Crystal, Symmetry, Method, Shortest Cu–Zn bond length [Å], Shortest Zn–Zn bond length [Å], Shortest Cu–Cu bond length [Å], Shortest Zr–Cu bond length [Å]
Zr2Cu5Zn5, #47, DFT-r2SCAN, 2.42, 2.46, 2.49, 2.83